Calculations on a neutral Mo vacancy (site 3 of 3) in TiMo3Te8 (Pmm2) (24-atom cell, from the pure elements) with SevenNet-l3i5 (machine-learned potential) (remark: doubtful: it includes the strain energy of another functional's geometry) yield a ΔE_f of 1.53 eV.

Calculations on a thin (110)-oriented layer of Ti-Rh-Pt compound Ti3RhPt2 (about 8 Å thick ({110} on the underlying tetragonal axes), with Ni for the outermost Pt) with PBEsol yield a near-Fermi-level density of states (DOS, window half-width ≈ 0.2 eV) of 1.393 states/eV per atom.

Calculations on a (100) slab of tetragonal rubidium sodium mercury fluoride Rb2NaHgF6 (I4/m) (9.2 Å film) with vdW-DF3-opt2 yield a near-Fermi-level density of states (DOS, window half-width ≈ 0.2 eV) of 0.935 states/eV per atom.

With HSE12s, we obtain for the (100) surface of YMn2PN (Cmcm) (7.1 Å film) a highest spin moment of any atom of 3.878 μ_B.

Calculations on a thin (10-10)-oriented layer of Ti-Rh-Cu compound Ti2Rh3Cu (about 7 Å thick ({211} on the underlying cubic axes), with Mn for the outermost Cu) with BEEF-vdW yield an electron work function of 4.17 eV.

With PBEsol, we obtain for tin at the gallium position in rhombohedral Sc-Ru-Cu-Ga compound Sc4RuCu2Ga (R-3m) (1 in 4) a substitution energy of 0.00 eV.

With MS-B86bl, we obtain for phosphorus at the tellurium position (site 1 of 4) in monoclinic Cd5Hg3Se4Te4 (Pm) (1 in 8) (remark: doubtful: it includes the strain energy of another functional's geometry) a substitution energy of 1.66 eV.

With HSE06, we obtain for a (110) slab of cubic Y-Rh-Pd-In compound YRhPdIn (F-43m) (7.0 Å film) a calculated energy gap of 0.00 eV.

With PBEsol, we obtain for neutral antisite nickel on the silver sublattice in monoclinic Co-Ni-Ag compound Co4Ni3Ag (P2/m) (32-atom cell, from the pure elements) a ΔE_f of -1.21 eV.

Calculations on a (100) slab of tetragonal lanthanum vanadium oxide LaVO4 (P4/nbm) (5.7 Å film) with PET-OMAD-S (machine-learned potential) yield a γ_surf of 0.19 J/m2.

Calculations on a (100) slab of tetragonal LaRuAsO (P4/nmm) (8.2 Å film) with LDA (remark: doubtful: it includes the strain energy of another functional's geometry) yield a γ_surf of 1.61 J/m2.

Calculations on TaAs (P63/mmc) with r2SCAN yield a ΔE_f of -0.53 eV/atom.